When trigonal TiWC in P3m1, No. 156 is calculated with MACE-MPA-0 (machine-learned potential), the volume is 12.4 Å³ per atom.
We ran PBE+D3(BJ) on trigonal Cd2SeTe in P3m1, No. 156 and found that its volume is 31.7 Å³ per atom.